{"formula": "amorphous-phase InGaZnO4", "case": "Ga atom (bonded to 4 O at 1.83 to 1.90 Å), defect-free, melt-quenched sample 7", "xc": "HSE06 on r2SCAN geometries", "remark": "such values missed their lab check; a learned potential made the glass", "quadrupole coupling C_Q of ⁷¹Ga [MHz]": -15.2}